DFT results

Calculations on YCd₄PO₄ (P4/mmm) with PET-OMat-S (machine-learned potential) yield a bulk modulus K of 86 GPa.